crystal  space group  system  functional  remark  result
Hf<sub>3</sub>S<sub>2</sub>Se<sub>3</sub>Te  P3m1  -1.2% equibiaxial strain in (0001)  PBE+D3(BJ)  -  cell volume per atom 23.5 Å^3/atom
SnPbSi<sub>2</sub>Ge<sub>4</sub>  Fmm2  -  LDA  -  cell volume per atom 24.2 Å^3/atom
Cs<sub>2</sub>KCr<sub>2</sub>F<sub>9</sub>  P6<sub>3</sub>/mmc  -  PBE+U  -  maximum site-projected spin moment 2.890 μB
cubic GaAs  -  +3% equibiaxial strain in (001)  GFN1-xTB (tight binding)  -  energy relative to the unstrained structure 10.27 meV/atom; mean in-plane stress (negative in compression) 2.198 GPa
GeSi<sub>3</sub>  P3m1  +2.4% equibiaxial strain in (0001)  PBE0@PBE  -  calculated E<sub>g</sub> (direct) 1.347 eV
HgCuAs  P4/nmm  external pressure of 3 GPa  vdW-DF-C09  -  average DOS within approximately ±0.2 eV of the Fermi level 0.333 states/eV per atom
MgZnGeSb<sub>2</sub>  P-6m2  external pressure of 1 GPa  PBEsol  -  average DOS within approximately ±0.2 eV of the Fermi level 0.375 states/eV per atom
fluorite-type PtSn<sub>2</sub>  Fm-3m  -0.8% equibiaxial strain in (001)  PBEsol  without LO-TO splitting  highest Γ-point phonon frequency 148 cm-1